{"formula": "MgO2V", "sg": "I4_1/amd", "xc": "r²SCAN+U", "formation energy per atom [eV per atom]": -2.58}